At the DFT (r2SCAN) level, Fe13Co3 (space group P4/mmm) shows a magnetization M of 2.48 μ_B/atom.
At the DFT (r2SCAN) level, AlPPt5 (space group P4/mmm) shows a magnetization M of 0.00 μ_B/atom.